Simulation summary

Task: estimate the rev-vdW-DF2 result for the band of the bend of CH bonded to two C and Ru (mixed with the skeletal bend at CH bonded to two C and Ru; the 6th highest in wavenumber of 6 such; 5 modes per cell) at the reacting site before the step O-Ru(C5H5)(CO)2* + H2O → O-Ru(OH)(CO)2* + CpH (earlier: RuCpEt(CO)2 binds at O-H and loses Et as C2H6) on α-cristobalite SiO2(101) with 4.9 single silanols per nm² (1.6 nm² cell) (remark: such values missed their lab check in r2SCAN+rVV10).
Answer: intensity-weighted mean harmonic frequency 817 1/cm